First-principles data

Calculations on Rb₂SrPuBr₈ [P-1, No. 2] with r²SCAN+U yield a μ_0M of 0.099 T.